{"formula": "holmium boride (HoB₆)", "sg": "Pm3̄m", "xc": "DFT (r2SCAN)", "imaginary dielectric function ε2 (interband only) at 0.5 eV": 7.1, "imaginary dielectric function ε2 (interband only) at 0.75 eV": 2.1, "imaginary dielectric function ε2 (interband only) at 1 eV": 0.86, "imaginary dielectric function ε2 (interband only) at 1.25 eV": 0.50, "imaginary dielectric function ε2 (interband only) at 1.5 eV": 0.46, "imaginary dielectric function ε2 (interband only) at 2 eV": 0.48}
{"formula": "vanadium iridium antimonide (V₆IrSb)", "sg": "Pm3̄", "xc": "DFT (r2SCAN)", "imaginary dielectric function ε2 (interband only) at 0.5 eV": 91, "imaginary dielectric function ε2 (interband only) at 0.75 eV": 43, "imaginary dielectric function ε2 (interband only) at 1 eV": 51, "imaginary dielectric function ε2 (interband only) at 1.25 eV": 56, "imaginary dielectric function ε2 (interband only) at 1.5 eV": 56, "imaginary dielectric function ε2 (interband only) at 2 eV": 37}
{"formula": "vanadium beryllium hydride (VBeH)", "sg": "Cmcm", "xc": "DFT (r2SCAN)", "imaginary dielectric function ε2 (interband only) at 0.5 eV": 66, "imaginary dielectric function ε2 (interband only) at 0.75 eV": 55, "imaginary dielectric function ε2 (interband only) at 1 eV": 41, "imaginary dielectric function ε2 (interband only) at 1.25 eV": 37, "imaginary dielectric function ε2 (interband only) at 1.5 eV": 29, "imaginary dielectric function ε2 (interband only) at 2 eV": 22}
{"formula": "BaPtAs", "sg": "P-6m2", "xc": "r²SCAN+rVV10", "imaginary dielectric function ε2 (interband only) at 3 eV": 4.0, "imaginary dielectric function ε2 (interband only) at 5 eV": 6.2}